First-principles data

* GaPSe4 in P222: r²SCAN+rVV10 nearest neighbours (P–Se) 2.23 Å, nearest neighbours (Ga–Se) 2.40 Å
* ordered Sr0.5Ca0.5In2O4 in R3m: r²SCAN bulk over shear modulus 3.70, longitudinal sound speed 5.48 km/s, transverse sound speed 2.44 km/s, mean sound speed 2.76 km/s, Debye temperature 335 K, minimum lattice thermal conductivity 0.96 W/(m K)
* LaMnO4 in P2_1/c: r²SCAN+U site moments (Mn) 1.55 μB
* Pd2CuAg in R-3m: r²SCAN states at the Fermi level 0.47 per eV per atom